Relaxed structures from a DFT study of these cases:
- N on O's site with added H near the interface of amorphous Al2O3 on ZnO(11-20)
- N on O's site near the interface of amorphous Al2O3 on ZnO(11-20)

They can include metastable forms and reference structures, such as a clean host or a free molecule. Learned potentials proposed many of the starting structures, and made any amorphous part.

A periodic cell (Al50NO138Zn64, charge +3), relaxed in r2SCAN:
253
Lattice="11.2082 0 0 0 10.4233 0 0 0 24.4161" pbc="T T T"
Zn 7.513 2.667 0.275
O 3.924 7.178 0.52
O 9.65 1.769 0.583
Zn 3.814 5.177 0.602
O 7.554 10.068 0.595
Zn 9.544 10.226 0.585
Zn 1.968 7.908 0.747
Zn 1.861 2.636 0.797
O 1.857 4.628 0.752
O 7.567 4.558 0.792
O 9.454 7.285 0.843
Zn 7.623 7.944 0.807
Zn 3.74 0.094 0.922
O 3.776 2.097 0.856
Zn 9.313 5.259 0.93
O 2.003 9.8 0.87
O 6.703 2.087 2.224
Zn 4.806 7.822 2.242
Zn 6.711 0.134 2.291
Zn 10.328 2.54 2.258
O 4.72 4.669 2.286
Zn 6.616 5.229 2.282
O 4.859 9.813 2.348
O 1.02 1.978 2.391
Zn 4.863 2.701 2.402
O 10.397 4.536 2.382
Zn 1.027 5.246 2.45
O 1.108 7.2 2.433
O 6.668 7.215 2.359
Zn 10.463 7.833 2.424
O 10.364 9.793 2.354
Zn 1.013 10.417 2.374
O 9.46 1.983 3.942
Zn 7.601 2.644 3.867
O 7.572 4.619 3.935
Zn 3.857 5.251 3.946
O 3.901 7.229 3.911
O 7.602 9.8 3.895
Zn 3.885 0.003 3.954
Zn 9.466 0.007 3.969
O 3.89 1.986 3.961
Zn 2.01 2.591 3.979
O 2.012 4.572 3.998
Zn 9.455 5.187 3.997
O 9.476 7.17 4.004
Zn 7.613 7.814 3.966
Zn 2.032 7.852 4.018
O 2.01 9.824 4.007
Zn 6.693 0.001 5.493
O 6.705 1.979 5.54
Zn 4.823 7.822 5.547
O 1.082 1.969 5.609
Zn 4.83 2.61 5.569
Zn 10.42 2.584 5.551
O 4.809 4.591 5.551
O 10.421 4.562 5.595
Zn 1.078 5.192 5.613
Zn 6.672 5.229 5.552
O 1.091 7.174 5.621
O 6.691 7.207 5.615
Zn 10.428 7.8 5.599
O 4.823 9.803 5.579
O 10.388 9.784 5.609
Zn 1.044 10.418 5.599
Zn 7.674 2.628 7.124
Zn 3.797 10.402 7.141
O 9.512 1.942 7.2
O 3.91 1.954 7.191
Zn 2.028 2.579 7.222
O 2.032 4.556 7.217
O 7.638 4.592 7.151
Zn 3.885 5.202 7.174
Zn 9.524 5.176 7.233
O 3.905 7.182 7.182
O 9.51 7.159 7.226
Zn 2.022 7.777 7.241
Zn 7.649 7.773 7.229
O 1.959 9.758 7.222
O 7.633 9.761 7.16
Zn 9.507 10.393 7.262
Zn 6.472 0.107 8.434
O 6.744 1.951 8.782
Zn 10.469 2.525 8.816
Zn 4.854 2.627 8.781
O 10.454 4.498 8.832
O 4.86 4.588 8.785
Zn 6.728 5.202 8.773
Zn 4.851 7.757 8.803
Zn 10.454 7.753 8.836
O 4.794 9.742 8.755
Zn 1.025 10.37 8.848
O 1.134 1.921 8.862
Zn 1.106 5.139 8.855
O 1.11 7.125 8.871
O 6.756 7.208 8.93
O 10.345 9.735 8.944
O 7.683 4.481 10.305
Zn 3.822 10.392 10.344
O 3.994 1.936 10.389
Zn 7.747 2.512 10.379
Zn 3.912 5.139 10.419
O 9.566 7.037 10.426
O 3.951 7.111 10.414
O 2.004 9.695 10.391
O 9.592 1.808 10.451
Zn 2.11 2.538 10.472
O 2.057 4.518 10.451
Zn 9.564 5.046 10.51
Zn 2.084 7.732 10.464
Zn 7.685 7.644 10.57
Zn 9.61 10.275 10.71
N 7.992 9.382 11.505
O 4.781 9.684 11.89
Zn 10.682 2.354 12.016
Zn 6.806 4.999 12
O 1.347 1.775 12.14
O 6.795 1.89 12.051
Zn 4.849 2.52 12.074
O 10.578 4.316 12.061
O 4.903 4.507 12.056
Zn 10.526 7.553 12.07
Zn 4.865 7.698 12.06
Zn 1.2 5.057 12.197
O 1.251 7.104 12.226
Zn 1.258 10.238 12.168
O 6.685 6.959 12.311
O 10.642 9.536 12.287
Zn 6.498 10.406 12.283
O 8.234 9.101 12.935
O 8.082 4.111 13.091
O 9.266 6.445 13.158
O 2.508 4.158 13.349
O 2.648 9.363 13.251
O 9.349 1.476 13.4
O 3.752 1.589 13.39
Al 7.827 2.45 13.444
O 3.766 6.767 13.42
Al 9.732 4.78 13.647
Al 4.032 5.016 13.579
Al 7.866 7.385 13.582
Al 2.282 7.703 13.6
Al 4.09 10.303 13.572
Al 2.208 2.414 13.768
Al 9.719 9.913 13.92
O 5.736 10.056 14.196
O 0.579 2.876 14.341
O 0.214 5.524 14.365
O 11.175 0.255 14.649
O 6.827 2.029 14.816
O 4.933 4.225 14.849
O 9.884 8.286 14.812
Al 10.424 1.931 14.854
O 9.524 3.662 15.077
O 1.351 8.089 15.103
Al 11.13 7.051 15.169
Al 1.27 4.33 15.334
O 7.473 7.315 15.299
Al 6.834 0.315 15.37
O 8.569 10.345 15.412
O 2.573 0.289 15.683
O 2.53 2.952 15.738
O 2.717 5.523 15.72
Al 1.07 9.836 15.739
Al 6.18 3.243 15.949
O 6.896 4.87 16.242
Al 3.783 4.143 16.253
Al 8.922 7.733 16.288
O 4.943 7.754 16.293
Al 6.239 6.513 16.432
O 10.117 1.78 16.6
O 10.276 6.624 16.643
Al 9.951 3.537 16.807
Al 3.209 1.492 16.856
O 4.674 2.685 16.914
O 0.354 4.329 16.902
O 6.324 0.089 17.012
Al 3.417 6.75 16.97
Al 9.45 0.137 17.071
O 11.125 9.722 17.202
O 7.295 2.757 17.349
O 4.59 5.407 17.425
O 8.699 8.823 17.631
Al 5.018 9.12 17.637
O 1.719 6.837 17.731
O 3.963 0.082 17.887
Al 7.444 4.597 17.91
Al 0.176 5.914 17.997
O 7.228 6.632 17.954
Al 7.015 1.266 18.216
O 9.204 4.447 18.157
O 2.142 1.607 18.386
O 3.892 7.877 18.412
O 8.666 0.731 18.603
O 2.791 4.175 18.807
Al 7.598 8.125 18.864
Al 11.131 9.05 18.869
Al 4.51 4.532 19.018
Al 1.326 3.064 19.063
O 10.68 7.33 19.117
O 6.154 9.141 19.125
Al 2.833 0.178 19.21
O 6.268 4.21 19.215
Al 2.37 7.673 19.156
O 10.86 2.405 19.342
O 1.652 9.269 19.314
O 0.41 4.77 19.428
Al 9.977 3.963 19.753
O 6.279 1.499 19.9
Al 9.678 1.273 20.067
O 10.392 9.967 20.194
O 8.643 2.793 20.317
Al 5.72 10.283 20.441
Al 6.96 3.153 20.497
O 2.175 6.664 20.494
O 8.148 7.747 20.491
Al 2.296 4.825 20.643
Al 9.797 6.98 20.632
O 3.915 10.331 20.668
O 1.788 3.039 20.835
O 4.172 4.753 20.76
O 9.471 5.251 20.901
O 6.861 4.4 21.792
O 11.017 7.635 21.778
O 6.629 9.666 21.834
O 1.37 0.193 22.045
O 10.122 1.2 21.973
Al 10.869 9.956 21.964
Al 5.26 5.1 22.087
O 5.439 6.862 22.141
Al 1.589 7.094 22.149
Al 7.086 7.8 22.105
Al 1.645 2.003 22.195
Al 3.125 10.132 22.338
O 1.809 5.269 22.351
Al 8.617 4.964 22.471
O 2.905 8.289 22.555
O 3.287 1.6 22.739
O 8.45 6.795 22.795
O 8.743 3.324 23.118
Al 10.103 2.295 23.362
Al 4.558 7.935 23.404
O 0.657 2.826 23.485
O 4.624 4.191 23.502
Al 10.213 7.37 23.549
O 10.166 9.236 23.453
O 10.276 5.305 23.599
O 4.501 9.826 23.58
Al 6.348 10.172 23.599
O 6.118 1.584 23.652
Al 4.548 2.416 23.674
Al 0.824 5.031 23.751
O 6.375 8.263 23.812
O 0.852 6.966 23.924

A periodic cell (Al50NO138Zn64, charge +3), relaxed in r2SCAN:
253
Lattice="11.2082 0 0 0 10.4233 0 0 0 24.4161" pbc="T T T"
Zn 7.511 2.719 0.208
O 3.905 7.177 0.499
O 9.668 1.779 0.552
Zn 3.797 5.175 0.576
O 7.542 10.071 0.579
Zn 9.533 10.245 0.571
Zn 1.834 2.629 0.736
O 1.834 4.629 0.75
O 7.529 4.614 0.685
O 3.761 2.118 0.815
O 9.433 7.304 0.842
Zn 1.967 7.944 0.763
Zn 7.606 7.958 0.799
O 1.976 9.844 0.786
Zn 3.721 0.111 0.901
Zn 9.271 5.275 0.943
O 6.693 2.112 2.173
Zn 10.321 2.557 2.225
Zn 6.602 5.226 2.216
Zn 4.787 7.833 2.219
Zn 1 0.012 2.315
Zn 6.697 0.163 2.266
O 4.697 4.681 2.261
O 6.64 7.22 2.329
O 4.851 9.822 2.308
O 10.353 9.805 2.334
O 1.012 1.998 2.353
Zn 4.852 2.716 2.361
O 10.386 4.551 2.37
O 1.097 7.206 2.428
Zn 10.459 7.851 2.409
Zn 1.019 5.252 2.456
Zn 7.595 2.682 3.797
Zn 3.861 0.026 3.891
Zn 9.452 0.026 3.936
O 3.88 2.008 3.928
O 9.446 2.001 3.916
Zn 1.999 2.599 3.937
O 7.562 4.649 3.908
Zn 3.852 5.267 3.925
O 3.899 7.243 3.903
Zn 7.599 7.841 3.88
O 7.586 9.822 3.874
O 2.013 4.576 3.994
Zn 9.441 5.208 3.972
O 9.459 7.192 4.001
Zn 2.038 7.875 3.987
O 1.992 9.841 3.964
Zn 6.639 0.077 5.433
O 6.673 2.042 5.483
Zn 10.418 2.615 5.499
Zn 4.798 2.667 5.523
Zn 6.666 5.242 5.517
Zn 10.48 7.804 5.545
Zn 4.809 7.857 5.526
O 4.803 9.824 5.511
Zn 1.041 0.011 5.556
O 1.067 1.984 5.582
O 4.8 4.643 5.563
O 10.415 4.591 5.58
Zn 1.086 5.189 5.598
O 1.113 7.172 5.606
O 6.68 7.226 5.576
O 10.385 9.779 5.574
Zn 7.837 8.007 6.84
Zn 7.683 2.596 7.033
Zn 3.797 0.04 7.051
O 3.876 2.006 7.146
O 7.64 4.603 7.139
O 7.61 9.89 7.088
Zn 9.534 0.001 7.209
O 9.515 1.961 7.165
Zn 1.989 2.6 7.193
O 2.041 4.574 7.217
Zn 3.892 5.228 7.195
Zn 9.527 5.184 7.212
O 3.953 7.213 7.21
O 9.503 7.178 7.219
Zn 2.038 7.794 7.197
O 1.968 9.768 7.179
Zn 6.583 0.171 8.625
O 4.784 9.877 8.648
O 6.733 2.145 8.786
Zn 10.46 2.46 8.799
Zn 4.747 2.554 8.781
O 10.476 4.442 8.778
O 4.811 4.556 8.836
Zn 6.702 4.695 8.776
Zn 1.129 5.139 8.849
O 1.164 7.124 8.844
Zn 10.509 7.761 8.8
Zn 1.096 10.357 8.833
O 1.134 1.913 8.857
Zn 4.562 7.997 8.865
O 10.397 9.736 8.873
O 7.335 8.326 9.727
N 7.666 9.505 9.942
O 9.523 1.77 10.443
O 3.97 1.933 10.446
O 7.667 4.755 10.422
O 9.798 6.935 10.414
O 3.985 7.059 10.417
O 2.061 9.684 10.396
Zn 3.912 10.381 10.437
Zn 2.087 2.526 10.469
Zn 7.705 2.494 10.458
O 2.035 4.514 10.485
Zn 9.717 4.916 10.481
Zn 3.913 5.095 10.51
Zn 2.099 7.712 10.461
Zn 9.555 10.168 10.625
Zn 7.99 6.853 11.013
O 5.216 9.46 11.452
Zn 10.63 2.28 12.016
O 1.312 1.765 12.137
O 6.774 1.786 12.065
O 10.582 4.256 12.092
Zn 10.574 7.58 12.101
Zn 4.904 7.703 12.114
Zn 1.249 10.214 12.145
Zn 4.848 2.417 12.153
O 4.809 4.446 12.2
Zn 1.175 5.08 12.201
O 1.285 7.122 12.222
O 10.553 9.555 12.225
Zn 6.661 4.949 12.288
O 6.721 6.93 12.471
Zn 6.507 10.209 12.546
O 8.083 4.038 13.088
O 9.224 6.439 13.054
O 8.064 9.241 13.132
O 2.764 9.376 13.186
O 9.335 1.47 13.409
Al 7.795 2.379 13.438
O 3.77 6.769 13.447
O 3.668 1.609 13.462
O 2.409 4.212 13.462
Al 9.709 4.771 13.649
Al 2.308 7.734 13.58
Al 2.134 2.447 13.731
Al 7.984 7.551 13.722
Al 3.955 5.031 13.77
Al 9.578 9.897 13.939
Al 3.79 0.008 14.171
O 0.536 2.863 14.355
O 0.159 5.549 14.372
O 5.508 10.084 14.358
O 11.142 0.207 14.615
O 6.773 1.99 14.794
O 9.736 8.22 14.817
Al 10.392 1.899 14.86
O 4.906 4.223 14.982
O 1.296 8.103 15.043
O 9.515 3.667 15.102
Al 11.043 7.077 15.182
Al 1.296 4.345 15.285
O 7.443 7.192 15.341
Al 6.804 0.282 15.402
O 8.572 0.02 15.495
O 2.649 0.197 15.604
O 2.77 5.5 15.735
Al 1.036 9.808 15.71
O 2.499 2.885 15.763
Al 6.122 3.197 15.936
O 4.93 7.732 16.313
O 6.931 4.779 16.378
Al 3.687 4.069 16.483
Al 6.222 6.429 16.503
Al 8.76 7.535 16.542
O 10.215 1.789 16.627
O 10.289 6.6 16.691
Al 10.063 3.547 16.784
Al 3.215 1.46 16.882
O 4.691 2.557 16.89
O 0.428 4.358 16.898
Al 3.477 6.747 16.99
O 6.336 10.387 17.043
Al 9.505 0.151 17.087
O 0.007 9.742 17.187
O 7.27 2.558 17.31
O 4.706 5.454 17.454
O 1.786 6.834 17.736
O 8.904 8.873 17.714
Al 5.051 9.072 17.665
O 3.929 0.002 17.847
O 7.385 6.909 17.815
Al 7.516 4.207 17.918
Al 0.246 5.922 18
O 9.26 4.364 18.156
Al 7.009 1.126 18.267
O 2.115 1.51 18.361
O 2.961 3.982 18.378
O 3.957 7.841 18.492
O 8.695 0.729 18.624
Al 11.111 9.011 18.838
Al 7.68 8.28 18.903
Al 1.417 3.038 18.994
Al 4.556 4.513 18.994
O 10.724 7.276 19.137
Al 2.828 0.111 19.206
O 6.304 4.133 19.216
Al 2.407 7.663 19.183
O 6.188 9.206 19.172
O 1.643 9.225 19.311
O 10.938 2.407 19.392
O 0.567 4.752 19.426
Al 10.041 3.945 19.773
O 6.295 1.479 19.944
Al 9.714 1.266 20.071
O 10.407 9.946 20.167
O 8.668 2.798 20.27
O 2.144 6.677 20.524
O 8.172 7.767 20.497
Al 5.71 10.291 20.506
Al 6.995 3.114 20.559
O 4.088 4.791 20.668
Al 2.197 4.875 20.732
Al 9.802 6.979 20.652
O 3.91 10.313 20.662
O 1.929 3.063 20.757
O 9.535 5.237 20.907
O 6.83 4.412 21.774
O 11.015 7.674 21.78
O 10.113 1.175 21.939
O 6.652 9.665 21.852
Al 10.871 9.935 21.943
O 1.371 0.206 21.981
Al 5.218 5.111 22.026
Al 1.667 2.013 22.128
O 5.417 6.87 22.1
Al 7.081 7.797 22.111
Al 1.562 7.139 22.181
Al 3.111 10.138 22.343
O 1.765 5.297 22.393
Al 8.642 4.961 22.5
O 2.893 8.303 22.55
O 3.291 1.596 22.7
O 8.463 6.802 22.764
O 8.745 3.297 23.045
Al 10.101 2.285 23.323
O 0.661 2.804 23.408
O 4.561 4.201 23.426
Al 4.552 7.938 23.395
O 10.153 9.251 23.443
O 6.109 1.597 23.605
Al 4.539 2.425 23.64
O 10.254 5.323 23.607
Al 10.19 7.396 23.561
O 4.502 9.829 23.559
Al 6.344 10.178 23.603
Al 0.789 5.099 23.8
O 6.358 8.245 23.8
O 0.827 7.005 23.937

A periodic cell (Al50NO138Zn64, charge +4, net moment 1 μB), relaxed in r2SCAN:
253
Lattice="11.2082 0 0 0 10.4233 0 0 0 24.4161" pbc="T T T"
Zn 7.527 2.548 0.349
O 3.916 7.172 0.536
O 9.598 1.783 0.592
Zn 3.803 5.174 0.623
O 7.546 10.076 0.624
Zn 9.534 10.225 0.59
Zn 1.863 2.638 0.817
O 1.855 4.63 0.777
O 9.45 7.276 0.849
Zn 1.966 7.899 0.755
Zn 7.628 7.954 0.824
Zn 3.735 0.091 0.942
O 3.772 2.088 0.875
O 7.637 4.458 0.88
Zn 9.35 5.263 0.941
O 1.999 9.793 0.875
O 6.69 2.061 2.243
Zn 4.806 7.808 2.25
Zn 6.697 0.107 2.335
Zn 10.327 2.54 2.267
O 4.732 4.661 2.294
Zn 6.611 5.226 2.294
O 10.357 9.792 2.346
O 1.008 1.967 2.395
Zn 4.857 2.692 2.418
O 10.409 4.532 2.394
O 1.107 7.201 2.441
O 6.67 7.197 2.36
Zn 10.465 7.832 2.428
O 4.849 9.794 2.354
Zn 1.007 10.409 2.381
Zn 1.034 5.249 2.476
O 9.453 1.97 3.933
Zn 7.599 2.623 3.876
O 7.577 4.606 3.914
O 3.897 7.213 3.908
O 7.593 9.791 3.93
O 3.877 1.974 3.959
Zn 2.002 2.582 3.983
O 2.016 4.56 4.01
Zn 3.857 5.24 3.956
Zn 9.459 5.182 4.005
O 9.474 7.161 3.996
Zn 2.036 7.846 4.027
Zn 7.615 7.81 3.972
O 2.009 9.814 3.998
Zn 3.883 10.418 3.964
Zn 9.457 10.419 3.969
O 6.69 1.967 5.515
Zn 10.412 2.573 5.543
O 4.814 4.579 5.548
Zn 4.828 7.807 5.542
O 1.067 1.954 5.595
Zn 4.825 2.6 5.564
O 10.421 4.551 5.591
Zn 1.076 5.185 5.625
Zn 6.675 5.21 5.552
O 1.089 7.164 5.618
O 6.691 7.184 5.599
Zn 10.427 7.785 5.597
O 4.826 9.78 5.557
O 10.401 9.766 5.583
Zn 1.055 10.405 5.604
Zn 6.689 10.412 5.567
Zn 7.644 2.574 7.123
O 7.635 4.552 7.13
O 3.887 1.945 7.16
O 9.497 1.918 7.166
Zn 2.021 2.571 7.197
O 2.03 4.545 7.219
Zn 3.887 5.187 7.179
Zn 9.507 5.157 7.228
O 9.495 7.137 7.205
O 3.909 7.164 7.166
Zn 2.037 7.772 7.232
Zn 7.637 7.78 7.218
O 2.012 9.751 7.196
O 7.613 9.761 7.19
Zn 3.873 10.394 7.156
Zn 9.486 10.367 7.223
O 6.713 1.935 8.738
Zn 4.858 2.581 8.744
O 4.854 9.746 8.732
O 1.113 1.913 8.826
Zn 10.449 2.511 8.771
O 10.452 4.481 8.818
O 4.845 4.553 8.78
Zn 6.715 5.156 8.755
Zn 10.464 7.717 8.804
Zn 4.863 7.768 8.777
O 10.412 9.702 8.848
Zn 1.076 10.361 8.814
Zn 6.698 10.399 8.819
Zn 1.105 5.131 8.86
O 1.122 7.113 8.854
O 6.738 7.141 8.873
Zn 7.691 2.493 10.338
O 7.672 4.466 10.302
N 7.654 9.643 10.346
Zn 3.872 10.376 10.313
O 9.54 1.773 10.382
O 3.974 1.933 10.364
Zn 2.108 2.55 10.397
Zn 3.916 5.13 10.412
O 9.567 7.027 10.406
O 3.953 7.105 10.386
Zn 2.09 7.735 10.444
O 2.032 9.704 10.374
O 2.044 4.529 10.476
Zn 9.55 5.042 10.485
Zn 7.718 7.676 10.499
Zn 9.595 10.227 10.555
O 4.901 9.698 11.837
Zn 10.584 2.34 11.932
O 6.816 1.784 12.017
Zn 4.921 2.483 12.013
Zn 6.82 5.065 11.985
Zn 4.883 7.701 12.013
O 1.264 1.786 12.053
O 10.552 4.301 12.057
O 4.918 4.496 12.054
Zn 10.489 7.585 12.057
Zn 1.21 10.212 12.125
Zn 1.165 5.106 12.203
O 6.744 7.046 12.228
O 1.238 7.152 12.212
O 10.543 9.58 12.168
Zn 6.736 10.188 12.247
O 8.033 4.11 13.101
O 8.136 9.229 13.115
O 9.247 6.482 13.167
O 2.676 9.405 13.192
O 3.728 1.597 13.313
O 9.368 1.518 13.387
Al 7.812 2.423 13.383
O 2.493 4.163 13.374
O 3.775 6.773 13.376
Al 4.158 10.317 13.447
Al 2.168 2.397 13.524
Al 9.685 4.803 13.613
Al 4.033 5.021 13.558
Al 7.89 7.535 13.565
Al 2.307 7.745 13.57
Al 9.634 9.931 13.889
O 5.686 10.049 14.232
O 0.242 5.522 14.308
O 0.739 2.805 14.476
O 11.152 0.242 14.585
Al 10.464 1.931 14.837
O 6.848 2.017 14.788
O 4.917 4.23 14.848
O 9.951 8.324 14.795
O 9.597 3.675 15.026
Al 11.15 7.046 15.122
O 1.372 8.091 15.072
Al 1.323 4.369 15.296
O 7.534 7.359 15.311
Al 6.828 0.287 15.355
O 8.579 10.377 15.485
O 2.751 5.559 15.691
Al 1.011 9.821 15.721
O 2.486 0.266 15.798
Al 6.186 3.275 15.835
O 2.6 2.963 16.002
O 6.883 4.888 16.229
Al 3.812 4.231 16.292
O 4.968 7.739 16.319
Al 8.994 7.833 16.262
Al 6.328 6.577 16.402
O 10.134 1.825 16.591
O 10.301 6.656 16.619
O 4.673 2.651 16.845
Al 10.002 3.589 16.756
O 0.378 4.398 16.845
Al 3.127 1.433 16.943
O 6.297 0.049 17.002
Al 3.443 6.786 16.982
Al 9.45 0.199 17.085
O 11.089 9.739 17.205
O 7.077 2.734 17.362
O 4.544 5.393 17.492
Al 5.02 9.14 17.65
O 1.746 6.844 17.728
O 8.698 8.819 17.673
Al 7.375 4.627 17.919
O 3.977 0.11 17.966
Al 0.201 5.941 17.969
O 7.188 6.603 17.999
O 9.13 4.364 18.109
Al 6.95 1.209 18.23
O 3.888 7.906 18.43
O 2.133 1.601 18.505
O 8.636 0.786 18.595
O 2.78 4.181 18.928
Al 7.592 8.108 18.88
Al 11.113 9.068 18.871
Al 1.308 3.073 19.139
Al 4.488 4.581 19.102
O 10.694 7.34 19.109
O 6.163 9.153 19.145
Al 2.361 7.668 19.171
Al 2.825 0.158 19.279
O 6.237 4.213 19.251
O 1.632 9.259 19.342
O 10.842 2.399 19.373
O 0.345 4.765 19.364
Al 9.941 3.96 19.716
O 6.256 1.487 19.927
Al 9.653 1.283 20.084
O 10.363 9.978 20.202
O 8.621 2.8 20.353
Al 6.934 3.143 20.514
O 2.16 6.651 20.511
O 8.153 7.739 20.51
Al 5.71 10.268 20.475
Al 9.81 6.979 20.612
Al 2.333 4.822 20.722
O 3.911 10.306 20.721
O 4.184 4.763 20.843
O 1.725 3.081 20.915
O 9.457 5.254 20.879
O 6.867 4.402 21.809
O 11.005 7.624 21.788
O 6.633 9.658 21.86
O 10.1 1.209 21.996
Al 10.849 9.967 21.971
O 1.355 0.193 22.068
Al 5.283 5.105 22.149
Al 7.09 7.801 22.124
Al 1.629 1.998 22.238
O 5.444 6.866 22.17
Al 1.579 7.101 22.165
Al 8.613 4.973 22.445
O 1.84 5.29 22.409
Al 3.112 10.127 22.375
O 2.892 8.286 22.585
O 3.277 1.601 22.764
O 8.436 6.78 22.824
O 8.714 3.333 23.134
Al 10.097 2.304 23.379
Al 4.554 7.934 23.424
O 0.644 2.808 23.533
Al 10.197 7.377 23.549
O 10.142 9.238 23.454
O 4.653 4.185 23.552
O 10.272 5.276 23.602
O 4.494 9.82 23.605
Al 6.34 10.162 23.622
O 6.116 1.57 23.668
Al 4.55 2.409 23.698
Al 0.824 5.049 23.783
O 6.373 8.263 23.84
O 0.822 6.973 23.945
